DFT results

HSE06 (relaxed in HSE06) run on self-trapped holes (a peroxide at charge +2) in amorphous Ga-Zn oxide (Ga:Zn = 1:2), on atoms within a few Å of an O site at the top of the valence band, originally bonded to Zn at 1.89 Å, Zn at 1.94 Å, Zn at 1.96 Å, Zn at 1.97 Å (remark: a learned potential made the glass; not checked against measurements, and a related check on crystals missed; one site in one model) finished: effective correlation energy U_eff = -0.32 eV
HSE06 hybrid DFT run on oxygen vacancy near the a-SiO2/a-InGaZnO4 interface (model 2), d = 1.8 Å from interface 2 into a-SiO2, first shell 1 In / 1 Si (remark: one site in one model; not converged with the cell's size; this method missed its lab check) finished: U_eff (q = +1) = -1.19 eV
r2SCAN meta-GGA run on a-In-Zn-O (In:Zn = 1:3) containing an O_i defect, at a site where it rests at charge 0 as a peroxide ion, with O bonded to Zn at 1.99 Å, In at 2.20 Å, In at 2.52 Å, and O bonded to Zn at 1.95 Å, In at 2.14 Å (remark: a learned potential made the glass; not checked against measurements, and a related check on crystals missed; a single hole may be bound too weakly; one site in one model) finished: effective correlation energy U_eff = -0.19 eV
HSE06 hybrid DFT run on low-density amorphous InGaZnO4 (5.24 g/cm³) with one O atom replaced by N, averaged over 6 sites where the replaced O was coordinated by 2 Ga and 1 Zn (remark: a learned potential made the glass; not checked against measurements, and a related check on crystals missed; a single hole may be bound too weakly) finished: effective correlation energy U_eff = 0.79 eV
r2SCAN meta-GGA run on unsaturated bond on a Si atom bonded to three other Si atoms, close to the interface of HfO2 on Si(001), 0.6 Å deep in Si, interface 1, top HfO2/Si(001) interface (remark: one site in one model; a nearby site is lower; a lower state of another sort isn't counted; the same calculation in HSE06 failed its lab check) finished: U_eff (q = 0) = 0.82 eV
TASK run on Ge vacancy near the interface of SiO2 on relaxed Si0.75Ge0.25(001), 7.9 Å from interface 1 on the Si0.75Ge0.25 side, at a site with 1 Ge and 3 Si nearest neighbours (remark: one site in one model; not converged with the cell's size; the same calculation in HSE06 missed its lab check) finished: U_eff (q = -1) = 0.46 eV, U_eff (q = -2) = 0.77 eV
HSE06 hybrid DFT run on C3≡Si• dangling bond near the Al2O3/4H-SiC(0001) interface, 0.9 Å inside 4H-SiC from interface 1, Al2O3/4H-SiC on the (0001) Si face (remark: one site in one model; this method failed its lab check) finished: U_eff (q = 0) = 0.90 eV
TASK run on an O vacancy near the interface of HfO2/SiO2 on Si(001), 0.9 Å into the amorphous SiO2 from interface 4, the lower (001) face of Si against SiO2, at a site bonded to 2 Si (remark: one site in one model; not converged with the cell's size; the same calculation in HSE06 missed its lab check) finished: U_eff (q = +1) = -1.30 eV